HSE06 ΔSCF on r2SCAN geometries run on amorphous In-Zn oxide (In:Zn = 1:3), Zn atom (neighbours O at 1.89, 1.90 and 2.33 Å; H at 1.66 Å; nearest metal Zn at 2.60 Å; 1.66 Å from the defect) at an O vacancy holding one H (charge -1; as H on metal; the missing O was bonded to 1 In and 3 Zn; nearest metals Zn at 1.9 Å, Zn at 2.0 Å, Zn at 2.1 Å, In at 2.1 Å and Zn at 3.0 Å) (remark: not checked against measurements; a learned potential made the glass; it may ionize in a larger cell; metals trap two of the electrons, and in HSE06 such forms are almost never as stable as charge +1; without the cell's charged background, about 0.2 eV higher per unit of positive charge) finished: Zn 2p binding energy relative to the average for zinc in the defect-free film = 0.62 eV
PBEsol ΔSCF on r2SCAN geometries run on indium gallium zinc oxide (InGaZnO4) (P2/m), O monovacancy paired with a Ga monovacancy, Ga and Zn ordered in rows, charge -1, on the O site with 2 Ga at 1.88 to 2.15 Å and 2 Zn at 1.97 Å, atom: Zn with 5 O at 1.95 to 2.11 Å, 3.0 Å from the defect (remark: such values missed their lab check, which had only other elements) finished: Zn 2p XPS chemical shift relative to the defect-free host = -0.85 eV
HSE06 ΔSCF on r2SCAN geometries run on a-In–Ga–Zn–O with cation ratio In:Ga:Zn = 2:1:1, Zn atom (with a share of the trapped electrons; neighbours O at 2.00, 2.00 and 2.02 Å; nearest metal In at 2.85 Å; 1.43 Å from the defect) at an O vacancy (charge 0; the missing O was bonded to 2 In, 1 Ga and 1 Zn; nearest metals Zn at 1.4 Å, In at 2.3 Å, In at 2.4 Å, Ga at 2.4 Å and Zn at 3.5 Å) (remark: not checked against measurements; a learned potential made the glass; it may ionize in a larger cell) finished: Zn 2p binding energy relative to the average for zinc in the defect-free film = -0.19 eV
r2SCAN ΔSCF run on a-In–Ga–Zn–O with cation ratio In:Ga:Zn = 2:1:3, Zn atom (neighbours O at 1.89, 1.90, 2.02 and 2.02 Å; nearest metal Ga at 2.88 Å; 2.48 Å from the defect) at interstitial H (charge +1; as a hydroxyl; nearest metals Zn at 2.5 Å, Zn at 2.5 Å, In at 2.7 Å, Zn at 2.7 Å and In at 3.0 Å) (remark: not checked against measurements; a learned potential made the glass; without the cell's charged background, about 0.2 eV higher per unit of positive charge) finished: Zn 2p binding energy relative to the average for zinc in the defect-free film = 0.31 eV